First-principles data

We ran DFT (r2SCAN) on the Co₂NiCu (100) surface (space group I-4m2, tetragonal) (7.0 Å thick) (remark: doubtful: it includes the strain energy of another functional's geometry) and found that its surface energy is 2.24 J/m2.